## CaLaNi6Pd2B2 [P6/mmm]
DFT-r2SCAN results
resistivity × MFP, worst axis: 21.4 ×10⁻¹⁶ Ω m²

## YCu2P2 [P-3m1]
DFT-r2SCAN results
resistivity × MFP, worst axis: 12.9 ×10⁻¹⁶ Ω m²

## Au13In2 [P-1]
DFT-r2SCAN results
resistivity × MFP, worst axis: 17.7 ×10⁻¹⁶ Ω m²

## YIr4Ge6 [I-42m]
DFT-r2SCAN results
resistivity × MFP, worst axis: 322 ×10⁻¹⁶ Ω m²

## Ti3Ga4 [I4/mmm]
DFT-r2SCAN results
resistivity × MFP, worst axis: 18.1 ×10⁻¹⁶ Ω m²

## WRu2Pt [P4/mmm]
DFT-r2SCAN results
resistivity × MFP, worst axis: 12.7 ×10⁻¹⁶ Ω m²

## LiRuSn4 [I4/mcm]
DFT-r2SCAN results
resistivity × MFP, worst axis: 29.3 ×10⁻¹⁶ Ω m²

## TiNiZn [P-62m]
DFT-r2SCAN results
resistivity × MFP, worst axis: 24.4 ×10⁻¹⁶ Ω m²

## Cr2V4S9 [C2/c]
DFT-r2SCAN results
resistivity × MFP, worst axis: 150 ×10⁻¹⁶ Ω m²
transport spin polarization: 100 %

## Mg2Rh4SnGe [P4/mmm]
DFT-r2SCAN results
resistivity × MFP, worst axis: 17.8 ×10⁻¹⁶ Ω m²

## SrOs2O8 [C2/m]
r²SCAN+rVV10 results
resistivity × MFP, worst axis: 74.4 ×10⁻¹⁶ Ω m²
transport spin polarization: 100 %

## NdZn2 [Imma]
DFT-r2SCAN results
resistivity × MFP, worst axis: 15.3 ×10⁻¹⁶ Ω m²

## Mg5RuZn6 [Cmmm]
DFT-r2SCAN results
resistivity × MFP, worst axis: 25.5 ×10⁻¹⁶ Ω m²

## Y2NiAl8 [P4/mmm]
DFT-r2SCAN results
resistivity × MFP, worst axis: 35.9 ×10⁻¹⁶ Ω m²

## CsCu2PtCl8 [R-3]
r²SCAN+U+rVV10 results
resistivity × MFP, worst axis: 414 ×10⁻¹⁶ Ω m²
transport spin polarization: -100 %

## La8RhAu5 [I-4]
DFT-r2SCAN results
resistivity × MFP, worst axis: 32.8 ×10⁻¹⁶ Ω m²

## ZrPt5 [Cmmm]
DFT-r2SCAN results
resistivity × MFP, worst axis: 15.1 ×10⁻¹⁶ Ω m²

## CoIr5 [C2/m]
DFT-r2SCAN results
resistivity × MFP, worst axis: 11.7 ×10⁻¹⁶ Ω m²

## Yb2Au3Sn2 [R-3m]
DFT-r2SCAN results
resistivity × MFP, worst axis: 47.1 ×10⁻¹⁶ Ω m²

## Y2Mg2Fe [I4/mmm]
DFT-r2SCAN results
resistivity × MFP, worst axis: 23.1 ×10⁻¹⁶ Ω m²

## Ti5TaC3 [C2/m]
DFT-r2SCAN results
resistivity × MFP, worst axis: 19.1 ×10⁻¹⁶ Ω m²

## V3Rh5Pd [P6_3/mcm]
DFT-r2SCAN results
resistivity × MFP, worst axis: 20.0 ×10⁻¹⁶ Ω m²
transport spin polarization: -2 %

## BaAg2ScSe4 [I222]
r²SCAN+rVV10 results
resistivity × MFP, worst axis: 61.8 ×10⁻¹⁶ Ω m²

## LaMg2P2 [P-3m1]
DFT-r2SCAN results
resistivity × MFP, worst axis: 511 ×10⁻¹⁶ Ω m²